Calculated properties

Within GGA-PBEsol, Pb5S2Se3 [I4/mmm] (+1.5% biaxial strain in the (001) plane) is found to have a calculated lowest direct bandgap of 0.240 eV.

Within GGA-PBEsol, rhombohedral LiH (lithium hydride) [R3m, #160] ((0001) biaxial strain, ε = -1.5%) is found to have a calculated band-gap energy of 2.98 eV.